DFT results

Compound; Space group; System; Method; Remark; Substitution energy [eV]
monoclinic Mo3Al8; No. 12; Au substituting for Al (Au_Al) (site 4 of 4), on 1 of 24 sublattice sites; optB88-vdW; doubtful: it includes the strain energy of another functional's geometry; 1.52